Relaxed structures from a DFT study of Ru(acac)3 adsorbed on Ru(10-15) precovered with 10.6 B per nm²

They can include metastable forms and reference structures, such as a clean host or a free molecule. Learned potentials proposed many of the starting structures, and made any amorphous part.

A slab (B18C15H21O6Ru101, net moment 0.4 μB), relaxed in rev-vdW-DF2 with the first 50 atoms held:
161
Lattice="14.2115 0 0 -6.4626 11.9131 0 0 0 30" pbc="T T F"
Ru 7.378 0.919 6
Ru 6.086 3.301 6
Ru 4.793 5.684 6
Ru 3.501 8.067 6
Ru 2.208 10.449 6
Ru 0.273 0.148 6.134
Ru -1.02 2.53 6.134
Ru -2.312 4.913 6.134
Ru -3.605 7.296 6.134
Ru -4.897 9.678 6.134
Ru 4.793 1.058 6.803
Ru 3.501 3.441 6.803
Ru 2.208 5.824 6.803
Ru 0.916 8.206 6.803
Ru -0.377 10.589 6.803
Ru 11.899 0.287 6.937
Ru 10.607 2.67 6.937
Ru 9.314 5.053 6.937
Ru 8.022 7.435 6.937
Ru 6.729 9.818 6.937
Ru 2.208 1.198 7.607
Ru 0.916 3.581 7.607
Ru -0.377 5.963 7.607
Ru -1.669 8.346 7.607
Ru -2.962 10.729 7.607
Ru 9.314 0.427 7.741
Ru 8.022 2.81 7.741
Ru 6.729 5.192 7.741
Ru 5.437 7.575 7.741
Ru 4.144 9.957 7.741
Ru -0.377 1.338 8.411
Ru -1.669 3.72 8.411
Ru -2.962 6.103 8.411
Ru -4.254 8.485 8.411
Ru -5.547 10.868 8.411
Ru 6.729 0.567 8.544
Ru 5.437 2.949 8.544
Ru 4.144 5.332 8.544
Ru 2.852 7.714 8.544
Ru 1.559 10.097 8.544
Ru 11.25 1.477 9.214
Ru 9.957 3.86 9.214
Ru 8.665 6.242 9.214
Ru 7.372 8.625 9.214
Ru 6.08 11.008 9.214
Ru 4.144 0.706 9.348
Ru 2.852 3.089 9.348
Ru 1.559 5.471 9.348
Ru 0.267 7.854 9.348
Ru -1.026 10.237 9.348
Ru 8.626 1.588 9.998
Ru 7.331 3.98 10
Ru 6.053 6.348 10.004
Ru 4.759 8.75 10.009
Ru 3.452 11.126 10.016
Ru 1.546 0.84 10.143
Ru -1.022 5.586 10.143
Ru -2.331 7.989 10.137
Ru -3.637 10.355 10.15
Ru 0.257 3.233 10.17
Ru 6.069 1.762 10.87
Ru 4.786 4.127 10.85
Ru 10.576 5.726 10.937
Ru 3.538 6.54 10.866
Ru 2.208 8.91 10.915
Ru 0.905 11.278 10.891
Ru 13.17 0.959 10.96
Ru 11.904 3.385 10.98
Ru 9.306 8.136 10.981
Ru 7.993 10.508 10.988
Ru 3.47 1.844 11.59
Ru 9.288 3.487 11.614
Ru 2.2 4.27 11.646
Ru 8.036 5.884 11.648
Ru 0.899 6.68 11.597
Ru 6.713 8.251 11.607
Ru -0.378 9.051 11.612
Ru 5.433 10.651 11.612
Ru 10.581 1.13 11.669
Ru -1.747 11.411 11.653
Ru -1.765 6.718 12.441
Ru 0.837 1.988 12.483
Ru -0.386 4.415 12.498
Ru -3.004 9.064 12.482
Ru -4.396 11.562 12.476
Ru 5.613 6.087 12.649
Ru 8.1 1.345 12.651
Ru 6.864 3.736 12.662
Ru 2.995 10.865 12.651
B 2.755 7.207 12.784
B 3.558 5.605 12.869
Ru 4.429 8.566 12.875
B 6.286 0.205 12.972
B 0.926 10.627 12.999
B 5.852 1.963 13.162
Ru 12.434 2.138 13.177
Ru 11.052 4.455 13.21
Ru 9.869 6.872 13.178
Ru 7.172 11.602 13.249
Ru 8.458 9.186 13.254
B 11.403 0.249 13.411
B 10.231 2.344 13.397
Ru 4.169 3.646 13.387
B 8.832 4.933 13.414
B 7.746 7.001 13.436
B -0.837 8.238 13.526
B 1.632 3.58 13.634
B -0.037 6.609 13.587
Ru 1.346 8.516 13.598
B 6.337 9.6 13.598
B -2.836 10.807 13.558
B 2.607 2.114 13.685
B 8.868 3.278 13.746
B 6.357 7.884 13.736
B 4.9 10.526 13.766
Ru 4.25 0.888 13.919
Ru 1.732 5.624 14.004
Ru -0.918 10.3 14.179
H 8.521 0.619 15.31
H 4.29 7.603 15.42
O 1.704 8.044 15.665
C 2.325 6.803 15.784
H -1.264 4.376 15.861
H 4.285 5.926 16.024
H 5.433 0.594 16.102
C 3.788 6.904 16.105
O -1.144 9.171 16.075
C -0.626 11.482 16.147
C 1.556 5.657 16.189
H -3.665 9.842 16.17
C -1.603 10.424 16.208
C 8.094 0.682 16.332
H 7.54 1.629 16.385
H -3.404 11.597 16.421
H 2.126 4.76 16.459
C 0.755 11.407 16.55
H 0.066 3.517 16.657
C -0.585 4.398 16.735
C 0.202 5.672 16.695
C -3.021 10.592 16.652
H 8.931 0.676 17.042
O -0.371 6.713 17.141
H 3.888 7.293 17.131
O 1.296 10.383 17.082
Ru 0.458 8.562 17.183
H -1.201 4.357 17.643
H -3.05 10.432 17.744
O 1.897 7.931 18.419
O -0.748 9.096 18.692
C 1.797 7.895 19.7
C -0.488 8.898 19.937
H 3.208 6.317 20.035
H 3.891 7.946 20.151
C 3.009 7.336 20.399
C 0.689 8.329 20.446
H -2.519 8.847 20.613
H -1.739 10.431 20.757
C -1.576 9.349 20.875
H 2.882 7.312 21.487
H 0.759 8.232 21.528
H -1.333 9.138 21.923

A slab (B18C15H21O6Ru101, net moment 0.4 μB), relaxed in rev-vdW-DF2 with the first 50 atoms held:
161
Lattice="14.2115 0 0 -6.4626 11.9131 0 0 0 30" pbc="T T F"
Ru 7.378 0.919 6
Ru 6.086 3.301 6
Ru 4.793 5.684 6
Ru 3.501 8.067 6
Ru 2.208 10.449 6
Ru 0.273 0.148 6.134
Ru -1.02 2.53 6.134
Ru -2.312 4.913 6.134
Ru -3.605 7.296 6.134
Ru -4.897 9.678 6.134
Ru 4.793 1.058 6.803
Ru 3.501 3.441 6.803
Ru 2.208 5.824 6.803
Ru 0.916 8.206 6.803
Ru -0.377 10.589 6.803
Ru 11.899 0.287 6.937
Ru 10.607 2.67 6.937
Ru 9.314 5.053 6.937
Ru 8.022 7.435 6.937
Ru 6.729 9.818 6.937
Ru 2.208 1.198 7.607
Ru 0.916 3.581 7.607
Ru -0.377 5.963 7.607
Ru -1.669 8.346 7.607
Ru -2.962 10.729 7.607
Ru 9.314 0.427 7.741
Ru 8.022 2.81 7.741
Ru 6.729 5.192 7.741
Ru 5.437 7.575 7.741
Ru 4.144 9.957 7.741
Ru -0.377 1.338 8.411
Ru -1.669 3.72 8.411
Ru -2.962 6.103 8.411
Ru -4.254 8.485 8.411
Ru -5.547 10.868 8.411
Ru 6.729 0.567 8.544
Ru 5.437 2.949 8.544
Ru 4.144 5.332 8.544
Ru 2.852 7.714 8.544
Ru 1.559 10.097 8.544
Ru 11.25 1.477 9.214
Ru 9.957 3.86 9.214
Ru 8.665 6.242 9.214
Ru 7.372 8.625 9.214
Ru 6.08 11.008 9.214
Ru 4.144 0.706 9.348
Ru 2.852 3.089 9.348
Ru 1.559 5.471 9.348
Ru 0.267 7.854 9.348
Ru -1.026 10.237 9.348
Ru 8.627 1.587 9.997
Ru 7.324 3.986 10.009
Ru 6.048 6.356 10.015
Ru 4.754 8.75 10.007
Ru 3.457 11.134 10.003
Ru 1.547 0.833 10.146
Ru 0.247 3.239 10.149
Ru -2.328 7.984 10.136
Ru -1.014 5.605 10.16
Ru -3.643 10.367 10.158
Ru 6.078 1.767 10.863
Ru 4.779 4.129 10.919
Ru 10.581 5.737 10.945
Ru 3.532 6.547 10.891
Ru 2.209 8.914 10.865
Ru 0.889 11.283 10.883
Ru 13.159 0.96 10.952
Ru 11.905 3.389 10.978
Ru 9.299 8.141 10.977
Ru 7.998 10.514 10.993
Ru 3.483 1.875 11.593
Ru 9.29 3.494 11.609
Ru 2.198 4.253 11.641
Ru 0.923 6.683 11.62
Ru 6.707 8.262 11.618
Ru -0.432 9.051 11.583
Ru 5.432 10.654 11.612
Ru 10.582 1.136 11.664
Ru 8.031 5.894 11.656
Ru -1.749 11.392 11.659
Ru 0.799 2.009 12.452
Ru -0.384 4.431 12.474
Ru -1.751 6.745 12.459
Ru -3.009 9.092 12.478
Ru -4.405 11.581 12.53
Ru 6.881 3.724 12.623
Ru 3.003 10.844 12.615
Ru 8.107 1.34 12.656
Ru 5.61 6.112 12.673
B 3.589 5.481 12.831
B 2.808 7.108 12.906
Ru 4.386 8.571 12.869
B 6.248 0.302 12.98
B 5.644 2.03 12.976
Ru 12.433 2.143 13.173
Ru 11.053 4.458 13.207
Ru 9.872 6.88 13.177
B 1.016 10.941 13.213
Ru 8.456 9.209 13.257
Ru 7.161 11.603 13.252
B 11.389 0.266 13.42
B 10.234 2.34 13.396
B 8.842 4.933 13.403
B 7.738 7.034 13.426
Ru 1.412 8.647 13.412
B 2.521 1.875 13.612
B 1.724 3.508 13.615
Ru 4.025 3.547 13.597
B 0.003 6.606 13.585
B 6.311 9.6 13.589
B -2.869 10.766 13.645
B 8.868 3.276 13.732
B -0.743 8.201 13.658
B 6.331 7.892 13.753
B 4.897 10.547 13.766
Ru -0.833 10.247 13.912
Ru 4.27 0.804 14.029
Ru 1.728 5.579 14
H 7.025 2.811 15.395
O 4.457 3.1 15.692
H -0.98 3.994 15.709
H 7.127 1.072 15.79
C 5.121 1.878 15.766
C 6.596 2.01 16.01
H -1.052 5.759 15.99
H 4.439 7.795 15.959
H 2.796 8.476 16.112
C 4.435 0.697 16.212
C 0.918 4.864 16.233
C 1.609 6.123 16.204
H 0.976 7.014 16.2
C -0.584 4.822 16.317
H -4.791 11.189 16.267
O 1.5 3.719 16.436
H -1.382 11.741 16.4
C 3.511 7.766 16.55
C 2.976 6.364 16.583
C 3.176 0.631 16.918
H -3.328 10.384 16.858
O 3.78 5.479 17.024
C -4.002 11.232 17.038
H 6.739 2.278 17.068
Ru 3.268 3.555 17.279
H -0.85 4.624 17.37
O 2.655 1.629 17.493
H 3.761 8.077 17.576
H -4.482 11.15 18.022
O 4.956 3.314 18.354
O 2.242 4.069 18.924
C 5.092 3.555 19.607
H 7.194 3.959 19.562
H 6.781 2.292 19.993
C 6.486 3.343 20.136
C 2.731 4.202 20.105
C 4.067 3.977 20.468
H 1.306 5.613 20.858
C 1.727 4.636 21.14
H 6.566 3.594 21.2
H 0.893 3.92 21.164
H 4.33 4.136 21.512
H 2.17 4.711 22.139

A slab (B18C15H21O6Ru101), relaxed in rev-vdW-DF2 with the first 50 atoms held:
161
Lattice="14.2115 0 0 -6.4626 11.9131 0 0 0 30" pbc="T T F"
Ru 7.378 0.919 6
Ru 6.086 3.301 6
Ru 4.793 5.684 6
Ru 3.501 8.067 6
Ru 2.208 10.449 6
Ru 0.273 0.148 6.134
Ru -1.02 2.53 6.134
Ru -2.312 4.913 6.134
Ru -3.605 7.296 6.134
Ru -4.897 9.678 6.134
Ru 4.793 1.058 6.803
Ru 3.501 3.441 6.803
Ru 2.208 5.824 6.803
Ru 0.916 8.206 6.803
Ru -0.377 10.589 6.803
Ru 11.899 0.287 6.937
Ru 10.607 2.67 6.937
Ru 9.314 5.053 6.937
Ru 8.022 7.435 6.937
Ru 6.729 9.818 6.937
Ru 2.208 1.198 7.607
Ru 0.916 3.581 7.607
Ru -0.377 5.963 7.607
Ru -1.669 8.346 7.607
Ru -2.962 10.729 7.607
Ru 9.314 0.427 7.741
Ru 8.022 2.81 7.741
Ru 6.729 5.192 7.741
Ru 5.437 7.575 7.741
Ru 4.144 9.957 7.741
Ru -0.377 1.338 8.411
Ru -1.669 3.72 8.411
Ru -2.962 6.103 8.411
Ru -4.254 8.485 8.411
Ru -5.547 10.868 8.411
Ru 6.729 0.567 8.544
Ru 5.437 2.949 8.544
Ru 4.144 5.332 8.544
Ru 2.852 7.714 8.544
Ru 1.559 10.097 8.544
Ru 11.25 1.477 9.214
Ru 9.957 3.86 9.214
Ru 8.665 6.242 9.214
Ru 7.372 8.625 9.214
Ru 6.08 11.008 9.214
Ru 4.144 0.706 9.348
Ru 2.852 3.089 9.348
Ru 1.559 5.471 9.348
Ru 0.267 7.854 9.348
Ru -1.026 10.237 9.348
Ru 8.626 1.588 9.999
Ru 7.331 3.98 10
Ru 6.053 6.348 10.004
Ru 4.759 8.75 10.009
Ru 3.452 11.126 10.016
Ru 1.546 0.84 10.143
Ru -1.022 5.586 10.143
Ru -2.331 7.989 10.137
Ru -3.637 10.355 10.15
Ru 0.257 3.233 10.17
Ru 6.069 1.762 10.87
Ru 4.786 4.127 10.85
Ru 10.576 5.725 10.937
Ru 3.537 6.54 10.866
Ru 2.208 8.91 10.915
Ru 0.905 11.278 10.891
Ru 13.17 0.959 10.96
Ru 11.904 3.385 10.98
Ru 9.306 8.136 10.981
Ru 7.992 10.508 10.988
Ru 3.469 1.844 11.59
Ru 9.288 3.486 11.614
Ru 2.2 4.269 11.645
Ru 8.036 5.883 11.648
Ru 0.899 6.68 11.597
Ru 6.713 8.251 11.607
Ru -0.378 9.051 11.613
Ru 5.433 10.65 11.612
Ru 10.58 1.129 11.669
Ru -1.747 11.411 11.652
Ru -1.765 6.718 12.44
Ru 0.837 1.988 12.483
Ru -0.386 4.415 12.497
Ru -3.005 9.063 12.482
Ru -4.396 11.563 12.476
Ru 5.613 6.087 12.649
Ru 8.099 1.345 12.652
Ru 6.863 3.736 12.662
Ru 2.994 10.865 12.651
B 2.754 7.208 12.784
B 3.557 5.605 12.869
Ru 4.429 8.566 12.875
B 6.286 0.204 12.975
B 0.925 10.624 12.998
B 5.854 1.961 13.164
Ru 12.434 2.138 13.177
Ru 11.052 4.455 13.21
Ru 9.869 6.872 13.178
Ru 7.172 11.602 13.249
Ru 8.458 9.186 13.253
B 11.403 0.249 13.411
B 10.231 2.343 13.398
Ru 4.169 3.645 13.387
B 8.832 4.932 13.414
B 7.746 7.001 13.436
B -0.837 8.236 13.527
B 1.632 3.579 13.633
B -0.038 6.607 13.586
Ru 1.344 8.514 13.601
B 6.337 9.6 13.598
B -2.835 10.806 13.557
B 2.607 2.113 13.685
B 8.867 3.277 13.746
B 6.357 7.883 13.736
B 4.9 10.526 13.766
Ru 4.25 0.888 13.918
Ru 1.733 5.623 14.003
Ru -0.92 10.298 14.179
H 8.523 0.592 15.327
H 4.28 7.608 15.426
O 1.693 8.039 15.668
H -1.257 4.343 15.844
C 2.318 6.8 15.786
H 4.282 5.932 16.031
H 5.436 0.587 16.105
C 3.78 6.908 16.109
O -1.16 9.165 16.07
C 1.555 5.649 16.187
H -3.678 9.847 16.162
C -1.614 10.419 16.207
C -0.63 11.472 16.15
C 8.098 0.654 16.35
H 7.552 1.605 16.408
H -3.41 11.599 16.417
H 2.13 4.756 16.459
H 0.08 3.496 16.64
C -3.032 10.592 16.647
C 0.747 11.387 16.565
C -0.579 4.371 16.718
C 0.196 5.652 16.681
H 8.935 0.637 17.06
O -0.391 6.689 17.118
H 3.875 7.299 17.135
O 1.272 10.359 17.105
Ru 0.431 8.538 17.182
H -1.196 4.323 17.626
H -3.064 10.431 17.738
O 1.853 7.879 18.425
O -0.797 9.035 18.688
C 1.718 7.775 19.698
C -0.572 8.766 19.926
H 3.13 6.187 19.981
H 3.797 7.81 20.217
C 2.912 7.182 20.399
C 0.588 8.165 20.435
H -2.619 8.67 20.545
H -1.857 10.25 20.787
C -1.688 9.165 20.856
H 2.753 7.091 21.48
H 0.627 8.007 21.512
H -1.471 8.903 21.898

A slab (B18C15H21O6Ru101), relaxed in rev-vdW-DF2 with the first 50 atoms held:
161
Lattice="14.2115 0 0 -6.4626 11.9131 0 0 0 30" pbc="T T F"
Ru 7.378 0.919 6
Ru 6.086 3.301 6
Ru 4.793 5.684 6
Ru 3.501 8.067 6
Ru 2.208 10.449 6
Ru 0.273 0.148 6.134
Ru -1.02 2.53 6.134
Ru -2.312 4.913 6.134
Ru -3.605 7.296 6.134
Ru -4.897 9.678 6.134
Ru 4.793 1.058 6.803
Ru 3.501 3.441 6.803
Ru 2.208 5.824 6.803
Ru 0.916 8.206 6.803
Ru -0.377 10.589 6.803
Ru 11.899 0.287 6.937
Ru 10.607 2.67 6.937
Ru 9.314 5.053 6.937
Ru 8.022 7.435 6.937
Ru 6.729 9.818 6.937
Ru 2.208 1.198 7.607
Ru 0.916 3.581 7.607
Ru -0.377 5.963 7.607
Ru -1.669 8.346 7.607
Ru -2.962 10.729 7.607
Ru 9.314 0.427 7.741
Ru 8.022 2.81 7.741
Ru 6.729 5.192 7.741
Ru 5.437 7.575 7.741
Ru 4.144 9.957 7.741
Ru -0.377 1.338 8.411
Ru -1.669 3.72 8.411
Ru -2.962 6.103 8.411
Ru -4.254 8.485 8.411
Ru -5.547 10.868 8.411
Ru 6.729 0.567 8.544
Ru 5.437 2.949 8.544
Ru 4.144 5.332 8.544
Ru 2.852 7.714 8.544
Ru 1.559 10.097 8.544
Ru 11.25 1.477 9.214
Ru 9.957 3.86 9.214
Ru 8.665 6.242 9.214
Ru 7.372 8.625 9.214
Ru 6.08 11.008 9.214
Ru 4.144 0.706 9.348
Ru 2.852 3.089 9.348
Ru 1.559 5.471 9.348
Ru 0.267 7.854 9.348
Ru -1.026 10.237 9.348
Ru 8.625 1.587 9.999
Ru 7.326 3.985 10.009
Ru 6.051 6.355 10.014
Ru 4.754 8.749 10.007
Ru 3.457 11.136 10
Ru 1.545 0.83 10.142
Ru 0.238 3.238 10.146
Ru -2.327 7.984 10.133
Ru -1.016 5.6 10.164
Ru -3.638 10.368 10.159
Ru 6.076 1.767 10.863
Ru 4.785 4.128 10.905
Ru 10.584 5.736 10.946
Ru 3.534 6.544 10.883
Ru 2.209 8.915 10.866
Ru 0.89 11.282 10.882
Ru 13.154 0.959 10.95
Ru 11.908 3.39 10.984
Ru 9.3 8.139 10.976
Ru 7.997 10.514 10.99
Ru 3.48 1.867 11.585
Ru 9.29 3.494 11.613
Ru 2.211 4.252 11.619
Ru 0.932 6.681 11.629
Ru 6.709 8.262 11.616
Ru -0.427 9.053 11.586
Ru 5.432 10.655 11.61
Ru 10.579 1.135 11.665
Ru 8.036 5.892 11.655
Ru -1.747 11.394 11.673
Ru 0.793 1.995 12.447
Ru -0.391 4.422 12.503
Ru -1.753 6.752 12.467
Ru -3.011 9.098 12.47
Ru -4.397 11.574 12.516
Ru 6.879 3.723 12.624
Ru 2.999 10.843 12.611
Ru 8.093 1.333 12.664
Ru 5.619 6.112 12.671
B 3.616 5.479 12.796
Ru 4.368 8.559 12.846
B 2.785 7.087 12.889
B 6.238 0.29 13.041
B 5.661 2.014 12.992
Ru 12.426 2.14 13.178
Ru 11.059 4.457 13.21
Ru 9.873 6.879 13.177
B 1.004 10.922 13.201
Ru 7.16 11.603 13.249
Ru 8.458 9.208 13.252
B 11.388 0.255 13.414
B 10.224 2.343 13.396
B 8.843 4.929 13.403
B 7.74 7.034 13.425
Ru 1.437 8.656 13.421
B 1.705 3.524 13.543
B 2.516 1.908 13.598
Ru 4.041 3.56 13.561
B -0.006 6.482 13.563
B -0.673 8.159 13.637
B 6.303 9.591 13.57
B 8.851 3.27 13.739
B 6.327 7.886 13.745
B -2.873 10.76 13.669
B 4.891 10.535 13.757
Ru -0.843 10.226 13.92
Ru 4.232 0.815 14.029
Ru 1.759 5.567 14.115
H 6.957 2.619 15.449
O 4.396 3.236 15.626
C 4.936 1.959 15.795
H 3.961 8.723 15.895
H -5.293 11.675 15.908
O 1.506 4.544 16.035
H 1.735 7.865 16.018
H 6.826 0.958 16.083
C 6.399 1.97 16.136
H -0.985 5.308 16.11
C 1.096 5.82 16.146
C 2.111 6.838 16.113
C 4.09 0.881 16.222
H -0.659 7.061 16.307
H 5.355 7.718 16.409
H -1.863 11.877 16.541
C -0.319 6.05 16.572
C 3.463 6.732 16.579
C 4.306 7.971 16.617
C 2.725 0.989 16.689
H -3.998 10.757 16.696
C -4.595 11.676 16.765
O 3.999 5.673 17.044
O 2.202 2.075 17.083
Ru 3.117 3.879 17.103
H 6.51 2.369 17.157
H 4.257 8.407 17.63
H -0.362 5.93 17.668
H -5.192 11.689 17.687
O 4.535 3.217 18.346
O 1.939 4.496 18.603
C 4.476 3.291 19.627
C 2.234 4.387 19.851
H 6.584 3.278 20.009
H 5.825 1.679 20.051
C 5.685 2.734 20.333
C 3.412 3.829 20.368
H 0.226 4.417 20.594
H 1.022 5.998 20.577
C 1.181 4.929 20.782
H 5.594 2.805 21.423
H 3.514 3.815 21.452
H 1.457 4.803 21.835

A slab (B18Ru100), relaxed in rev-vdW-DF2 with the first 50 atoms held:
118
Lattice="14.2115 0 0 -6.4626 11.9131 0 0 0 30" pbc="T T F"
Ru 7.378 0.919 6
Ru 6.086 3.301 6
Ru 4.793 5.684 6
Ru 3.501 8.067 6
Ru 2.208 10.449 6
Ru 0.273 0.148 6.134
Ru -1.02 2.53 6.134
Ru -2.312 4.913 6.134
Ru -3.605 7.296 6.134
Ru -4.897 9.678 6.134
Ru 4.793 1.058 6.803
Ru 3.501 3.441 6.803
Ru 2.208 5.824 6.803
Ru 0.916 8.206 6.803
Ru -0.377 10.589 6.803
Ru 11.899 0.287 6.937
Ru 10.607 2.67 6.937
Ru 9.314 5.053 6.937
Ru 8.022 7.435 6.937
Ru 6.729 9.818 6.937
Ru 2.208 1.198 7.607
Ru 0.916 3.581 7.607
Ru -0.377 5.963 7.607
Ru -1.669 8.346 7.607
Ru -2.962 10.729 7.607
Ru 9.314 0.427 7.741
Ru 8.022 2.81 7.741
Ru 6.729 5.192 7.741
Ru 5.437 7.575 7.741
Ru 4.144 9.957 7.741
Ru -0.377 1.338 8.411
Ru -1.669 3.72 8.411
Ru -2.962 6.103 8.411
Ru -4.254 8.485 8.411
Ru -5.547 10.868 8.411
Ru 6.729 0.567 8.544
Ru 5.437 2.949 8.544
Ru 4.144 5.332 8.544
Ru 2.852 7.714 8.544
Ru 1.559 10.097 8.544
Ru 11.25 1.477 9.214
Ru 9.957 3.86 9.214
Ru 8.665 6.242 9.214
Ru 7.372 8.625 9.214
Ru 6.08 11.008 9.214
Ru 4.144 0.706 9.348
Ru 2.852 3.089 9.348
Ru 1.559 5.471 9.348
Ru 0.267 7.854 9.348
Ru -1.026 10.237 9.348
Ru 8.623 1.587 10.002
Ru 7.33 3.982 10.004
Ru 6.048 6.351 10.011
Ru 4.754 8.747 10.005
Ru 3.457 11.129 10.007
Ru 1.542 0.835 10.145
Ru -2.33 7.982 10.14
Ru 0.252 3.237 10.164
Ru -1.014 5.597 10.159
Ru -3.634 10.365 10.164
Ru 6.071 1.762 10.884
Ru 4.785 4.12 10.851
Ru 10.584 5.733 10.945
Ru 3.535 6.546 10.885
Ru 2.202 8.914 10.873
Ru 0.896 11.276 10.872
Ru 13.162 0.959 10.957
Ru 11.906 3.386 10.981
Ru 9.306 8.142 10.982
Ru 7.999 10.509 10.99
Ru 3.466 1.852 11.574
Ru 9.293 3.489 11.613
Ru 2.199 4.259 11.626
Ru 0.904 6.684 11.621
Ru 6.711 8.257 11.619
Ru -0.431 9.05 11.575
Ru 5.432 10.643 11.616
Ru -1.749 11.402 11.639
Ru 10.582 1.132 11.667
Ru 8.039 5.891 11.652
Ru 0.823 1.999 12.471
Ru -0.377 4.429 12.487
Ru -1.734 6.733 12.465
Ru -2.994 9.099 12.509
Ru -4.386 11.565 12.51
Ru 3.003 10.846 12.621
Ru 8.097 1.334 12.668
Ru 6.881 3.747 12.663
Ru 5.61 6.081 12.658
B 3.558 5.586 12.862
B 2.751 7.166 12.86
Ru 4.393 8.557 12.889
B 6.244 0.317 13.061
B 5.798 2.035 13.184
Ru 12.432 2.135 13.176
Ru 11.058 4.456 13.21
Ru 9.874 6.877 13.175
B 0.998 10.931 13.187
Ru 7.17 11.602 13.245
Ru 8.463 9.207 13.255
B 11.396 0.247 13.413
B 10.228 2.345 13.393
Ru 4.139 3.603 13.4
B 8.844 4.928 13.403
B 7.739 7.033 13.418
Ru 1.365 8.657 13.437
B 1.694 3.544 13.63
B 0.029 6.699 13.634
B -0.812 8.238 13.645
B 6.32 9.591 13.576
B 2.58 2.029 13.656
B 8.854 3.269 13.744
B 6.323 7.872 13.747
B -2.922 10.767 13.723
B 4.893 10.529 13.767
Ru 4.244 0.833 13.916
Ru 1.733 5.582 13.943
Ru -0.874 10.292 13.919
